DFT results

According to rev-vdW-DF2, the band of the symmetric Hf-O stretch of OH bonded to Hf (mixed with the motion of the slab's own bonds; one mode per cell) at the reacting site before the step O-H* + O-Hf(OH)3* → (O)2Hf(OH)2* + H2O (earlier: HfCl4 binds at O-H and loses Cl as HCl, then H2O replaces the grafted group's Cl with OH, releasing HCl (three times)) on a-SiO2 (4.1 OH/nm²) (cell area 1.5 nm²) (remark: such values missed their lab check in r2SCAN+rVV10; one small patch, and a learned potential made the glass; less sure, as it couples to atoms that were held) has a ν̃_harm of 694 cm^-1.